defect chalcopyrite ZnGa2Te4 (I-4)
functional: DFT-PBE
CBM effective mass: 0.11 m_e

LiZnN (F-43m), Cd substituting for Li, 1 in 16
functional: DFT-PBEsol
ΔE_sub: 4.20 eV

BaSrMnSnO6 (P3m1)
functional: SevenNet-l3i5 (machine-learned potential)
cell volume per atom: 15.4 Å3/atom

tetragonal BaPbO3
functional: PBE+D3
remark: doubtful: it includes the strain energy of another functional's geometry
ΔEf: -1.72 eV/atom

K, (110) film, about 11 Å thick, with Cs for the outermost K
functional: DFT-PBE
N(E) within ~0.2 eV of EF: 1.152 states/eV per atom

InGaP2 (R-3m, no. 166), neutral antisite Ga on the P sublattice (Ga_P), 28-atom cell, from the pure elements
functional: DFT-PBE
remark: doubtful: it includes the strain energy of another functional's geometry
energy of formation: -0.03 eV

Cs2FI (P4/mbm, no. 127), (100) slab, 13.1 Å film
functional: vdW-DF-C09
VBM depth below vacuum: 3.27 eV

TiSn2Se6, I incorporated on the Se sublattice (I_Se) (next to 3 Sn) in a sheet, 1 in 18
functional: DFT-PBE
remark: doubtful: it includes the strain energy of another functional's geometry
ΔE_sub: -0.54 eV